First-principles data

Q: What does r2SCAN give for a single interstitial Mo atom in a-Hf2Si2O5N2 (q = +4, average of the lowest-energy sites of the cells) (remark: a learned potential made the glass)?
A: The Bader charge of Mo is 2.10 e and the net spin moment is 2 μB.

Q: What does r2SCAN give for an O atom (bonded to 2 In and 1 Zn; 2.57 Å from the defect) at interstitial H (charge +1; as a hydroxyl; nearest metals Zn at 2.4 Å, In at 2.5 Å, Zn at 2.5 Å, In at 2.6 Å and Zn at 3.0 Å) in amorphous In-Zn-O with In:Zn = 1:3 (remark: such values missed their lab check; a learned potential made the glass)?
A: The quadrupole coupling C_Q of ¹⁷O is 4.70 MHz and the field-gradient asymmetry η is 0.75.